α-cristobalite SiO2(101) with 4.9 single silanols per nm², band of the torsion of OH bonded to Si (2 modes per cell) at the reacting site after the step O-H* + Hf(OMe)4 → O-Hf(OMe)3* + MeOH, 1.6 nm² cell by r2SCAN+rVV10 (remark: such values missed their lab check in r2SCAN+rVV10; the product may have lower forms) => intensity-weighted band center in the harmonic approximation 787 cm^-1, harmonic wavenumber with deuterium substituted for hydrogen 562 cm^-1
diamond cubic silicon, defect pair of a C interstitial defect and substitutional In, charge -1, Cs symmetry, local vibrational mode: the 2nd highest of 3 by r2SCAN => harmonic vibrational wavenumber 814 cm^-1, vibrational wavenumber in the harmonic approximation using a cell with 64 sites and a single k point 825 cm^-1, harmonic frequency with ¹³C substituted for ¹²C at the defect C atom 792 cm^-1, harmonic wavenumber for ²⁸Si → ³⁰Si substitution at a site 1.76 Å from the C atom of the defect 809 cm^-1